formula, case, functional, remark, result
reaction Ru(CH2CHCHCH2)(PhEt)* → Ru(CH2CHCHCH2)* + PhEt* on Ru(0001) precovered with 5.0 O per nm², "1.59 nm² cell, PhEt: ethylbenzene", rev-vdW-DF2, this method missed its lab check on clean surfaces' barriers; a pose with a barely broken bond is lower; an adsorbed state may be short-lived, barrier height from the adsorbed reactant to the transition state 0.14 eV
the reaction HCOOH* → HCO* + OH* on Rh(111) precovered with 2.5 Me-amd per nm², "1.57 nm² cell, Me-amd: N,N'-dimethylacetamidinate", r2SCAN+rVV10//rev-vdW-DF2, "the same calculation in rev-vdW-DF2 missed its lab check on clean surfaces' barriers; the barrier may be too high, as the path starts above the reactants' lowest state; the slab's lower magnetic state isn't used", barrier height from the adsorbed reactant to the transition state 0.35 eV; reverse activation energy relative to the separately adsorbed products 0.66 eV